Calculated properties

DFT (r2SCAN) predicts that Mn2Pd5Ga (Pbam) has a Mn 3d projected DOS at the Fermi level (states/eV per Mn atom) of 0.13, a Pd 4d projected DOS at the Fermi level (states/eV per Pd atom) of 0.13, a Ga 4s projected DOS at the Fermi level (states/eV per Ga atom) of 0.073 and a Ga 4p projected DOS at the Fermi level (states/eV per Ga atom) of 0.31.
r2SCAN+rVV10 gives KU2Se6 (Immm) a U 6d projected DOS at the Fermi level (states/eV per U atom) of 0.013, a U 5f projected DOS at the Fermi level (states/eV per U atom) of 0.20 and a Se 4p projected DOS at the Fermi level (states/eV per Se atom) of 0.095.
DFT (r2SCAN) predicts that SrAu5Al3 (Cmcm) has a Sr 4d projected DOS at the Fermi level (states/eV per Sr atom) of 0.42, an Au 5d projected DOS at the Fermi level (states/eV per Au atom) of 0.086 and an Al 3p projected DOS at the Fermi level (states/eV per Al atom) of 0.48.
DFT (r2SCAN) gives VW2Al (P4_2/mmc) a V 3d projected DOS at the Fermi level (states/eV per V atom) of 0.83, a W 5d projected DOS at the Fermi level (states/eV per W atom) of 0.27 and an Al 3p projected DOS at the Fermi level (states/eV per Al atom) of 0.095.
DFT (r2SCAN) predicts that Mg3PdBi (P21/m) has a Pd 4d projected DOS at the Fermi level (states/eV per Pd atom) of 0.098, a Bi 6s projected DOS at the Fermi level (states/eV per Bi atom) of 0.015 and a Bi 6p projected DOS at the Fermi level (states/eV per Bi atom) of 0.44.
DFT (r2SCAN) gives TiPt2Zn (Pmmn) a Ti 3d projected DOS at the Fermi level (states/eV per Ti atom) of 0.71, a Pt 5d projected DOS at the Fermi level (states/eV per Pt atom) of 0.17 and a Zn 3d projected DOS at the Fermi level (states/eV per Zn atom) of 0.009.
DFT (r2SCAN) gives Nb4CoNi (I422) a Nb 4d projected DOS at the Fermi level (states/eV per Nb atom) of 1.01, a Co 3d projected DOS at the Fermi level (states/eV per Co atom) of 0.59 and a Ni 3d projected DOS at the Fermi level (states/eV per Ni atom) of 0.44.
r2SCAN+rVV10 gives LaAuBi2 (I4/mmm) a La 5d projected DOS at the Fermi level (states/eV per La atom) of 0.27, a La 4f projected DOS at the Fermi level (states/eV per La atom) of 0.14, an Au 5d projected DOS at the Fermi level (states/eV per Au atom) of 0.065, a Bi 6s projected DOS at the Fermi level (states/eV per Bi atom) of 0.023 and a Bi 6p projected DOS at the Fermi level (states/eV per Bi atom) of 0.48.